| Crystal | Space group | System | Method | Static dielectric constant |
|---|---|---|---|---|
| ZrHf₂GeO₈ | I-4 | - | DFT (r2SCAN) | 22.1 |
| Sr5Se4Te | Immm | +3.6% uniaxial strain along [001], other dimensions held | DFT (PBEsol) | 12.9 |